formula & symmetry & system & theory & remark & result \\
\hline
WS2 & - & sheet & DFT-PBE & - & frequency of the lowest Γ-point optical mode (negative values denote imaginary frequencies) 287.0 cm^-1 \\
Eu₄PdIn₁₂ & Im3̄m, No. 229 & - & PBE+U & - & lattice parameter a 9.705 angstrom \\
KBiHf₂O₆ & Amm2, No. 38 & at 15 GPa & MACE-MPA-0 (machine-learned potential) & - & volume per atom 13.2 Å3/atom \\
ordered InCl₀.₅Br₀.₅ & - & two-dimensional (2D) nanosheet, both in-plane lattice constants changed by +3% & HSE06@PBE & - & computed band gap 3.11 eV \\
InAl₅ & C2/m, No. 12 & - & SevenNet-0 (machine-learned potential) & doubtful: it relaxed to a cell whose proportions differ from the given one's by over 8% & bulk modulus 50 GPa \\
SrPbRu2O6 & Imm2 & - & WC & - & D(E) averaged from about 0.2 eV below to about 0.2 eV above EF 0.547 states/eV per atom; spin polarization around the Fermi energy -24.17 %; largest on-site spin moment 1.158 Bohr magnetons \\
C15 TaV₂ & Fd3̄m, No. 227 & - & AM05 & without LO-TO splitting & top zone-centre optical mode 376 cm^-1 \\
Mo4PtNi3 & P4/mmm & - & DFT-PBEsol & - & volume per atom 13.3 Å3/atom \\
Pb3HfTi2O9 & Cmmm & - & DFT-PBEsol & - & volume per atom 12.7 Å3/atom \\
TiWCO & R3m, No. 160 & - & PET-MAD-S 1.6 (machine-learned potential) & - & volume per atom 10.7 Å3/atom \\
ZrTi3Ge4Si4 & C2 & - & DFT-PBEsol & - & D(E) averaged from about 0.4 eV below to about 0.4 eV above EF 0.359 states/eV per atom \\
LaMnZn₂ & P4/mmm, No. 123 & - & SevenNet-l3i5 (machine-learned potential) & without LO-TO splitting & top zone-centre optical mode 169 cm^-1 \\